We ran r2SCAN+D3(BJ) on InGa3Te3S in P3m1 (-1% biaxial strain in the (0001) plane) and found that its lowest zone-centre optic mode frequency (negative when imaginary) is 17.26 cm-1.
We ran RS-DDH on SrLa2HfO6 in R3 and found that its calculated E_gap is 6.45 eV.
We ran HSE06 on L12 Fe₃Ga and found that its lowest zone-centre optic mode frequency (negative when imaginary) is 193.0 cm-1.
We ran WC on the molybdenum tantalum niobium carbide MoTaNb₂C₂ in P3m1 and found that its DOS within ~0.2 eV of EF is 0.372 states/eV per atom.
When LiInS2 (orthorhombic, Pna21) is measured, the band gap is 3.57 eV (direct). We ran HSE06 on chalcopyrite lithium thioindate in I4̄2d and found that its calculated lowest direct band-gap energy E_dir is 3.310 eV.
When sodium azide (NaN₃) in I4/mcm is calculated with PET-MAD-S 1.6 (machine-learned potential), the C44 is 8.84 GPa, the Poisson's ratio (Voigt–Reuss–Hill average) is 0.279, the polycrystalline longitudinal sound velocity is 4.989 km s⁻¹, the speed of sound (shear waves, polycrystal) is 2.763 km s⁻¹ and the Debye temperature from elastic constants is 394.9 K.
We ran r2SCAN+D3(BJ) on the tin titanium selenide SnTi₂Se₆ in R3̄ and found that its formation energy from the elements is -0.95 eV per atom.
When chalcopyrite cadmium tin arsenide (under uniaxial strain of +2% in the [110] direction) is calculated with LDA, the average volume per atom is 27.4 Å3/atom.
When the Hf-Zr-Ta-Mn compound HfZr₂Ta₃Mn₆ in Cmmm is calculated with SevenNet-l3i5 (machine-learned potential), the formation energy from the elements is -0.13 eV per atom.
When the Zr-Ta-Rh compound ZrTa₂Rh₉ in P3̄m1 is calculated with PET-OMat-S (machine-learned potential), the formation energy from the elements is -0.64 eV per atom.
We ran PBEsol on the molybdenum titanium carbide Mo₃TiC₄ in Cmmm and found that its Debye temperature from elastic constants is 772.6 K.
When La₆As₂SbBi₃ in C2/m is calculated with HISS, the calculated E_gap is 0.00 eV.